CuCs2H5 in #107 / r2SCAN / electron mass (in the ab plane): 0.93 m_e / electron mass (along c): 2.9 m_e